r²SCAN predicts that the hexagonal Ta2V3Si(11-21) surface [#194] has a surface energy of 2.7 J/m².

r²SCAN predicts that the (100) surface of NdWN3 [Pna21] (remark: 4f levels left out) has an ionization potential of 5.3 eV.

Boltzmann equation in the hybrid HSE06 predicts that monoclinic KFePtO4 [#10] (temperature: 300) (remark: without scattering by spins) has an average lattice thermal conductivity at 300 K from the Boltzmann transport equation (HSE06) of 8.80 W m-1 K-1, a smallest principal value of the HSE06 BTE lattice thermal conductivity tensor at 300 K of 2.24 W m-1 K-1 and a κ_ph anisotropy ratio (max/min, 300 K, HSE06-BTE) of 6.99.

HSE predicts that ThIrSb [F-43m] has a calculated VBM–CBM gap of 1.1 eV.

r²SCAN predicts that monoclinic Ca2AlSbO6 [#14] has a shear modulus of elasticity of 106 GPa and a modulus of elasticity in tension of 267 GPa.

r²SCAN gives tetragonal V11RuSi4 [#121] a cell volume per atom of 13 Å3/atom.

AMSET (on r2SCAN's bands) gives monoclinic BiSe2 [#12] a μ_e in the photodiode of 165.3 cm² V⁻¹ s⁻¹ and a μ_p in the photodiode of 94.4 cm² V⁻¹ s⁻¹.

r2SCAN with independent particles and G0W0's gap, at long wavelengths predicts that monoclinic GeSi2O6 [#5] (gap: G0W0, wavelength: 589, thickness: 500) has a static refractive index in the independent-particle approximation of 1.52 and a zero-frequency birefringence at the independent-particle level of 0.008.